Simulation summary

* CdHgZn2S4 [No. 160]: DFT-r2SCAN formation energy -0.72 eV atom⁻¹